Calculated properties

formula; symmetry; case; theory; result
monoclinic ordered Mg₀.₄Cd₀.₆Te₀.₂S₀.₈; C2, No. 5; -; HSE06; "computed smallest direct band-gap energy Eg,dir 2.60 eV; computed SOC-corrected band gap 2.50 eV"
triclinic Bi2 Cl7 Li1; P1̄, No. 2; (110) facet; r²SCAN+rVV10; surface energy γ 0.2 J/m²